Simulation summary

β-Ga₂O₃ (#12), Os-for-Ga substitution (Os(Ga)), Ga site in a shell of 6 O, mean radius 2.00 Å, charge states +2 and +1 with net moments of 3 μB and 2 μB respectively by r2SCAN meta-GGA (remark: such values missed their lab check) -> emission width at 0 K (electron capture at charge +2) 0.51 eV
beta-Si₃N₄, Tc-for-Si substitution (Tc(Si)), μ_tot(q = -3) = 0 μB, μ_tot(q = -4) = 1 μB, q = -4 in a metastable atomic configuration by DD-r2SCAN (remark: one charge is never the lowest (negative U); an unsure charge correction; such values missed their lab check) -> emission width at 0 K (hole capture at charge -4) 0.52 eV